DFT results

Formula & Symmetry & Case & Theory & Remark & Energy of formation [eV per atom] \\
\hline
Ni₃CuAl₂ & P4/mmm & - & PBEsol & - & -0.46 \\
MgCd₃Te₃Se & R3m & - & PBEsol & - & -0.54 \\
CaLaYAg & P4mm & - & SevenNet-l3i5 (machine-learned potential) & - & -0.16 \\
WMoSSe3 & Pmc21 & sheet, 1 layer & r²SCAN+D3(BJ) & - & -0.68 \\
Zr₂Pt₂Ga & C2/c & - & r²SCAN+SOC & doubtful: it includes the strain energy of another functional's geometry & -1.01 \\
Au₃SbBi₂ & Cmcm & - & AM05 & doubtful: it includes the strain energy of another functional's geometry & 0.04 \\
Hf₅ZrC₂P₂ & Amm2 & - & PBEsol & - & -1.11 \\
HfZr4Al & Amm2 & - & r2SCAN & - & -0.14 \\